Simulation summary

| compound | system | functional | d_min(Zr–O) [Å] | max. Zr-O bond distance [Å] | distance from surface Zr to the bonded Cl atom of the adsorbate [Å] |
|---|---|---|---|---|---|
| bare monoclinic ZrO2(-111) | surface Zr atom (bonded to 6 O, and to Cl of the adsorbate; 1.3 Å below the adsorbate-free surface's top heavy atom; one of 3 alike) beside intact adsorbed TiCl4, coverage 0.75 per nm² | r2SCAN+rVV10 | 2.03 | 2.20 | 2.79 |